First-principles data

compound  symmetry  case  functional  remark  Se 3d core-level binding energy shift from the defect-free crystal [eV]  initial-state component of the selenium 3d XPS chemical shift, referenced to the defect-free host [eV]  final-state term of the Se 3d CLS (referenced to the defect-free bulk) [eV]
zinc blende ZnSe  F4̄3m, #216  defect pair of the hydrogen interstitial and indium substituting for zinc (Hᵢ–In_Zn), charge 0, atom: Se with 3 Zn at 2.46 Å and 1 In at 2.84 Å, 2.8 Å from the defect  r2SCAN ΔSCF  such values missed their lab check, which had only other elements  -0.06  0.05  -0.11